When tetrakis(dimethylamido)molybdenum adsorbed on a-Al2O3 with a surface OH coverage of 7.2 per nm² (A = 1.11 nm² per cell) is calculated with transition-state theory on rev-vdW-DF2//r²SCAN+rVV10 (remark: not checked against measurements; a lower, reacted state exists; a structure isn't fully relaxed; one patch of a glass that a learned potential made; the slab has a lower form), the Arrhenius activation energy of molecular desorption (250 °C) is 0.98 eV, the log10 of the rate constant of molecular desorption in s⁻¹ (150 °C) is 10.1 and the log10 of the rate constant of molecular desorption in s⁻¹ (250 °C) is 12.4.